Calculated properties

crystal & symmetry & method & magnetic moment [μB/atom] \\
\hline
Cu2BeSiTe4 & I-4 & r2SCAN & 0.00 \\